Calculated properties

Compound, Space group, Case, Theory, Remark, Result
Sb2SeTe2, "R-3m, No. 166", "isolated sheet, 3L", PBE+D3(BJ), -, average nearest-neighbor distance 2.953 Å; vertical distance between the top and bottom atoms 26.76 Å; mean interlayer distance 9.760 Å
In3Al2AsSb4, R3m, "(11-20) surface, 6.7 Å film", DFT-PBEsol, -, surface energy σ 0.49 J/m^2
TiGeSi, "F222, No. 22", -, DFT-PBE, -, cell volume per atom 15.2 A^3/atom
Pb2ZrTiO6 (lead zirconate titanate 50/50), "Pm, No. 6", "neutral O vacancy (next to 2 Ti), 30-atom cell, μ_i = μ_i(pure element)", MACE-MPA-0 (machine-learned potential), doubtful: it relaxed to a cell whose proportions differ from the given one's by over 8%, E_form 4.64 eV
BiSbSeTe2, "C2/m, No. 12", "isolated sheet, 1-layer", r2SCAN+D4, -, ionisation energy 5.25 eV
ZrNbN2(11-20) slab, "P-6m2, No. 187", 9.2 Å thick film, DFT-PBE, -, average nearest-neighbor distance 2.149 Å; height difference between the highest and lowest nuclei in the film 7.718 Å; shortest interatomic contact 2.027 Å
bridgmanite (MgSiO3), Pnma, "neutral Mg vacancy, 40-atom cell, from the pure elements", PBEsol+D3, doubtful: it includes the strain energy of another functional's geometry, E_form 8.87 eV
CuAu-I In0.5Al0.5As, -, -, DFT-PBEsol, -, a-axis length 4.155 Å; unit cell dimension c 5.869 Å